First-principles data

rhombohedral Li2MnV3O8 (space group #160), at a pressure of 2 GPa | PBE (remark: doubtful: the gap is so narrow that the bands may be inverted) | direction-averaged hole mass m_h (harmonic mean) 2.315 m₀
rhombohedral NaLiNb2O6 (space group #146), +1.5% shear deformation between [0001] and [11-20] | PBE (remark: doubtful) | direction-averaged hole mass m_h (harmonic mean) 2.485 m₀
MgGeO2 (space group P4/nmm) | r2SCAN (remark: doubtful) | direction-averaged hole mass m_h (harmonic mean) 1.394 m₀
rhombohedral Al5P3As2 (space group #160) | mBJ | direction-averaged hole mass m_h (harmonic mean) 0.432 m₀
monoclinic Rb2MoO4, uniaxially strained by +1% along [100] | PBE | direction-averaged hole mass m_h (harmonic mean) 4.210 m₀ | strain-induced change in total energy 0.166 meV/atom | applied uniaxial stress (σ > 0 for tension) 0.307 GPa
monoclinic Ge4S2SeTe (space group #6) | LDA | direction-averaged hole mass m_h (harmonic mean) 0.681 m₀
monoclinic AlCl3 (space group #12) | r2SCAN+D3(BJ)-ATM | direction-averaged hole mass m_h (harmonic mean) 1.570 m₀
trigonal Se (space group P3221) | LDA | direction-averaged hole mass m_h (harmonic mean) 0.221 m₀ [observed: hole mass 1.4 m_e (trigonal, density-of-states)]